{"formula": "reaction Ru(dmbd)(CO)3* + O* → Ru(CH3C(CH)C(CH2)CH3)(CO)3* + OH* on Ru(10-15)", "case": "dmbd: 2,3-dimethylbutadiene", "xc": "optB88-vdW//rev-vdW-DF2", "remark": "the same calculation in rev-vdW-DF2 missed its lab check; only an estimate, as no saddle converged", "activation barrier with respect to the separately adsorbed reactants [eV]": 1.53}
{"formula": "surface reaction MoO(OH)Cl2* + H* ⟶ MoOCl2* + H2O* on the Mo(111) slab", "xc": "optB88-vdW//rev-vdW-DF2", "remark": "the same calculation in rev-vdW-DF2 missed its lab check; the saddle is only one stage's, and another may be higher; DFT didn't follow the whole path", "activation barrier with respect to the separately adsorbed reactants [eV]": 1.89}